DFT results

At the PBEsol level, a Cs_K center in K2H4CdCr2O10 [P-1] (25% Cs doping) shows a theoretical widest gap near the Fermi level of 2.700 eV and a theoretical gap between filled and empty levels of 2.700 eV.
At the HSE06 level, a neutral V_Te center (site 2 of 2) in a sheet of In8Te2Se3S3 (cell size N_atoms = 32) shows a theoretical widest gap near the Fermi level of 1.184 eV and a theoretical gap between filled and empty levels of 1.184 eV.
At the r2SCAN+D3(BJ)-ATM level, Ga6PAs5 [P31m] shows a theoretical widest gap near the Fermi level of 1.191 eV and a theoretical gap between filled and empty levels of 1.191 eV.
At the HSE06 level, a Li_Sn center in Ruddlesden-Popper SnBa2O4 [I4/mmm] (1 out of 5) shows a theoretical widest gap near the Fermi level of 2.993 eV, a theoretical gap between filled and empty levels of 0.000 eV, a net spin moment of the cell of 3 μB and a largest spin moment on one atom of 0.835 μB.
At the r²SCAN level, NiBa4SbO8 [Cmmm] (remark: doubtful) shows a theoretical widest gap near the Fermi level of 0.935 eV.
According to mBEEF, Si substituting for P in Al4PAsSb2 [Amm2] (1 in 4) has a theoretical widest gap near the Fermi level of 1.190 eV and a theoretical gap between filled and empty levels of 0.000 eV.
At the DSH+SOC level, a neutral Te_i center in Zn2HgTe3 [Pm] (cell size N_atoms = 24) shows a theoretical widest gap near the Fermi level of 1.247 eV and a theoretical gap between filled and empty levels of 1.247 eV.
According to DD-RSH-CAM, a neutral Xe_i center in Sr3P2 [P-3m1] (cell size N_atoms = 30) has a theoretical widest gap near the Fermi level of 1.265 eV and a theoretical gap between filled and empty levels of 1.265 eV.
At the r2SCAN+D3(BJ) level, a neutral Te interstitial in SrRuTeO6 [P312] (27-atom cell) (remark: doubtful) shows a theoretical widest gap near the Fermi level of 0.846 eV.
At the HSE06 level, a Sn_Sb center in CdCaK2Sb2 [P-4m2] (1 out of 8) (remark: doubtful: a hybrid seldom loses a moment, so this one has probably kept a false state from its start) shows a theoretical widest gap near the Fermi level of 0.774 eV, a theoretical gap between filled and empty levels of 0.000 eV, a net spin moment of the cell of 0.000 μB and a largest spin moment on one atom of 0.000 μB.
According to DD-r2SCANH, a neutral O_i center in AlGa2InO6 [R-3] (cell size N_atoms = 40) (remark: doubtful: the cells may differ in a second way, such as a distortion that only some of them made, so their differences needn't come from the stated change) has a theoretical widest gap near the Fermi level of 5.458 eV and a theoretical gap between filled and empty levels of 5.458 eV.
At the GW (G0W0@HSE06) level, a neutral B vacancy in SrB2MnO6 [R-3] (40-atom cell) (remark: doubtful) shows a theoretical widest gap near the Fermi level of 2.865 eV and a theoretical gap between filled and empty levels of 2.865 eV.
At the DD-PBE0 level, half-Heusler PtTiGe shows a theoretical widest gap near the Fermi level of 1.204 eV and a theoretical gap between filled and empty levels of 1.204 eV.
At the LAK level, a neutral I-on-Br antisite in Rb2TiBrI5 [I4mm] (36-atom cell) shows a theoretical widest gap near the Fermi level of 1.186 eV and a theoretical gap between filled and empty levels of 1.186 eV.
At the HSE06 level, a Be_Mg center in MgC2 [P42/mnm] (6.25% Be doping) (remark: doubtful: the cell's symmetry or starting geometry may have kept it from a lower structure) shows a theoretical widest gap near the Fermi level of 3.733 eV and a theoretical gap between filled and empty levels of 3.733 eV.
According to HSE06+D3(BJ), a P_Se center (site 4 of 6) in Sn4ZrS4Se6 [P3m1] (1 out of 18) (remark: doubtful) has a theoretical widest gap near the Fermi level of 0.814 eV, a net spin moment of the cell of 0.000 μB and a largest spin moment on one atom of 0.000 μB.
According to HISS, monoclinic VInO4 [C2/m] has a theoretical widest gap near the Fermi level of 5.534 eV and a theoretical gap between filled and empty levels of 5.534 eV.
At the HSE06 level, a neutral Co_Ac center in SnCoAc2O6 [C2/m] (cell size N_atoms = 30) (remark: not the ground state; doubtful) shows a theoretical widest gap near the Fermi level of 0.796 eV.
At the evGW0@r2SCAN level, Si substituting for Sn (5-fold site) in Sr4Sn4O11 [Pm] (1 in 8) shows a theoretical widest gap near the Fermi level of 2.828 eV and a theoretical gap between filled and empty levels of 2.828 eV.
At the GW (G0W0@r2SCAN) level, AgPS [Pnma] shows a theoretical widest gap near the Fermi level of 0.781 eV and a theoretical gap between filled and empty levels of 0.781 eV.
At the PBEsol level, a Fe_Zn center in ilmenite-type ZnSiO3 (1 out of 8) shows a theoretical widest gap near the Fermi level of 1.609 eV and a theoretical gap between filled and empty levels of 0.000 eV.
At the HSE06 level, stannite-type SnHgCu2Se4 shows a theoretical widest gap near the Fermi level of 0.296 eV and a theoretical gap between filled and empty levels of 0.296 eV. In experiments on it, the band gap is 0.17 eV (tetragonal).
At the r²SCAN level, AlLaSe3 [C2/m] shows a theoretical widest gap near the Fermi level of 1.579 eV and a theoretical gap between filled and empty levels of 1.579 eV.
At the r²SCAN level, a P_S center (site 3 of 8) in Zn5HgMg2S8 [P3m1] (1 out of 24) shows a theoretical widest gap near the Fermi level of 1.484 eV and a theoretical gap between filled and empty levels of 0.000 eV.